DFT results

ReTe2Cl12 (No. 2) by r2SCAN+rVV10 shifted to the HSE06 gap -> refractive index at 24° from [001] at a wavelength of 589 nm 2.14, principal refractive index at 589 nm (19° from a) 2.26, refractive index at 589 nm for light polarized at 36° to b 2.28
Y4Sc2C3S3 (No. 15) by r2SCAN shifted to the HSE06 gap -> index of refraction for a-polarized light (589 nm) 3.22, b-axis refractive index at 589 nm 3.23, n(589 nm, E ⊥ ab) 3.61